First-principles data

monoclinic sodium ozonide (NaO3) [P21, No. 4] ([001] axis strained uniaxially by +1%) was studied in vdW-DF-C09, where its density of states N(E) averaged over approximately EF ± 0.2 eV equals 1.121 states/eV per atom, its strain energy Es equals -0.062 meV atom⁻¹ and its σ_uniaxial (tensile > 0) equals 0.124 GPa.